Computed values

Within r²SCAN, BaSrNi₂O₆ (P6̄m2) is found to have a volume per atom of 12.6 Å³ per atom.